{"compound": "ordered In0.25Ga0.75Se0.5S0.5", "space_group": "#156", "system": "-0.75% biaxial strain in the (0001) plane", "method": "PBE0", "computed band gap [eV]": 2.68}
{"compound": "ZrS2", "space_group": "Fm-3m", "method": "vdW-DF-cx", "computed band gap [eV]": 0.00, "experiment": "ZrS2 (P-3m1): band gap = 1.82 eV"}